Calculated properties

| Formula | System | Theory | Remark | Result |
|---|---|---|---|---|
| H-terminated Ge(110) (one H per top Ge) with 8.8 O per nm² adsorbed | simulation cell with a 1.36 nm² cross-section parallel to the surface | r²SCAN+rVV10 | - | mean Bader charge before the modification (surface Ge bonded to 1 O of the added atoms) 0.31 e; mean Bader charge after the modification (surface Ge bonded to 1 O of the added atoms) 0.63 e; mean length of the intact back bonds to Ge before the modification (surface Ge bonded to 1 O of the added atoms) 2.433 Å; mean length of the intact back bonds to Ge after the modification (surface Ge bonded to 1 O of the added atoms) 2.458 Å |
| O-adsorbed Ir(111) (θ = 11.8 O/nm², initially adsorbate-free surface) | simulation cell with a 0.76 nm² cross-section parallel to the surface | r²SCAN+rVV10 | a rebuilt layer, which a real surface needn't reach | mean Bader charge before the modification (lifted surface Ir bonded to 4 O of the added atoms) -0.07 e; mean Bader charge after the modification (lifted surface Ir bonded to 4 O of the added atoms) 1.35 e; mean length of the intact back bonds to Ir before the modification (lifted surface Ir bonded to 4 O of the added atoms) 2.711 Å; mean length of the intact back bonds to Ir after the modification (lifted surface Ir bonded to 4 O of the added atoms) 2.918 Å |
| Cl/GaAs(110) with 11.8 Cl atoms nm⁻² adsorbed on the originally clean surface | simulation cell with a 1.35 nm² cross-section parallel to the surface | r²SCAN+rVV10 | a rebuilt layer, which a real surface needn't reach | mean Bader charge before the modification (lifted surface Ga bonded to 3 Cl of the added atoms) 0.68 e; mean Bader charge after the modification (lifted surface Ga bonded to 3 Cl of the added atoms) 1.37 e; mean length of the intact back bonds to As before the modification (lifted surface Ga bonded to 3 Cl of the added atoms) 2.417 Å; mean length of the intact back bonds to As after the modification (lifted surface Ga bonded to 3 Cl of the added atoms) 2.406 Å |